Simulation summary

r²SCAN gives the (112) facet of Ag2MgGeS4 (space group I-4, #82) (outermost layer S, subsurface 2 S, from the bulk band edges) an E_vac − E_CBM of 4.80 eV.
r²SCAN predicts that the (10-1) facet of Ca2LaRuO6 (space group Pc, #7) (outermost layer O, subsurface O, O and CaLaRu, from the bulk band edges) has an E_vac − E_CBM of 3.59 eV.
HSE gives the (111) facet of half-Heusler ScNiSb (outermost layer Sb, subsurface Ni, from the bulk band edges) an E_vac − E_CBM of 4.54 eV.
HSE predicts that the (100) facet of orthorhombic CaHfO3 (outermost layer 2 O, subsurface CaO, from the bulk band edges) has an E_vac − E_CBM of 1.34 eV.
HSE predicts that the (001) surface of C12H6Br2Cu2FeN8 (space group C2/c) (ending in H over H, from the bulk band edges) has an E_vac − E_CBM of 3.00 eV.
r²SCAN+rVV10 predicts that the (110) facet of Cs2GeCl6 (space group Fm-3m, #225) (outermost layer 2 Cl, subsurface Cs2GeCl2, from the bulk band edges) has an E_vac − E_CBM of 4.87 eV.
HSE gives the (001) facet of Zn5TeSe4 (space group I-4m2, #119) (outermost layer a half layer of Zn, subsurface Se, Zn and Te, from the bulk band edges) an E_vac − E_CBM of 3.60 eV.
r²SCAN+U gives the (101) facet of laihunite (Fe3Si2O8) (outermost layer O, subsurface O and SiO2, from the bulk band edges) an E_vac − E_CBM of 5.22 eV.
HSE gives the (11-1) facet of Sr5Mn2N6 (space group C2/c, #15) (outermost layer Sr (out of SrN), subsurface N (out of SrN) and Sr, from the bulk band edges) an E_vac − E_CBM of 2.33 eV.
r²SCAN predicts that the (001) facet of BaCoN3 (space group C2/m, #12) (outermost layer N, subsurface N, from the bulk band edges) has an E_vac − E_CBM of 3.75 eV.
HSE predicts that the (20-1) surface of La2CrO6 (space group C2/c) (ending in 2 O over O, from the bulk band edges) has an E_vac − E_CBM of 4.01 eV.
HSE predicts that the (110) facet of MgCd7Te8 (space group F-43m, #216) (outermost layer a half layer of Cd4Te4, subsurface MgCd3Te4, from the bulk band edges) has an E_vac − E_CBM of 4.21 eV.
r²SCAN predicts that the (101) facet of GdZnAsO (space group P4/nmm, #129) (outermost layer As, subsurface ZnO, from the bulk band edges) has an E_vac − E_CBM of 3.49 eV.
HSE gives the (110) facet of weberite-type Ag2ZnFeF7 (outermost layer a half layer of F, subsurface F and F, from the bulk band edges) an E_vac − E_CBM of 4.71 eV.
HSE predicts that the (-111) facet of CuB2S4O16 (space group P-1, #2) (outermost layer 2 O, subsurface B, from the bulk band edges) has an E_vac − E_CBM of 5.23 eV.
r²SCAN+U gives the (001) facet of NiSeO4 (space group Cmcm, #63) (outermost layer a half layer of Ni, subsurface O, from the bulk band edges) an E_vac − E_CBM of 3.79 eV.